GeC₂N₂Se₂ in P-1, No. 2 / LDA / calculated direct band gap 1.872 eV
Ga₄Al₄P₅As₃ in Pmm2, No. 25 / HSE / calculated direct band gap 2.201 eV
Pb3SnS2Se2 in Pmm2 / HSE / calculated direct band gap 0.420 eV
Na3TaF8 in C2/c, +2% biaxial strain in the (100) plane / evGW0@r2SCAN / calculated direct band gap 10.07 eV